First-principles data

GaScO3(11-20) surface in R3c, thickness t = 5.2 Å by DFT-r2SCAN (remark: doubtful: it includes the strain energy of another functional's geometry) -> γ_surf 1.44 J/m^2
TiHfN2 in P2/m by PET-OMat-S (machine-learned potential) -> bulk modulus K 253 GPa
Al2GaIn2As5(010) surface in Cm, thickness t = 8.3 Å by DFT (LDA) -> theoretical lowest direct bandgap 1.281 eV
GaInTe5(100) surface in I-4, thickness t = 4.0 Å by DFT-PBEsol (remark: doubtful: the cell's symmetry or starting geometry may have kept it from a lower structure) -> ionization potential 4.93 eV
Co7Cu3 in Amm2, Ni substituting for Co (site 6 of 7), 7.14% Ni by DFT-PBEsol -> unit-cell parameter a 4.013 Å, length of lattice vector b 2.462 Å, cell parameter along the c axis 21.57 Å, average nearest-neighbor distance at the 12-coordinate dopant site 2.479 Å, relative change in mean atomic volume 0.105 %
4H-SiC by PBE0@PBE -> theoretical lowest direct bandgap 5.076 eV [observed: SiC (3C, F-43m): smallest direct gap 6.0 eV (298 K)]
AlGaAu(110) surface in P4mm, thickness t = 8.6 Å by DFT-PBEsol (remark: doubtful) -> vacuum work function 4.70 eV
A15 Nb3Ge, neutral C interstitial (C_{i}), supercell of 32 atoms, under niobium-rich conditions by SCAN (remark: doubtful: it includes the strain energy of another functional's geometry) -> formation enthalpy 1.74 eV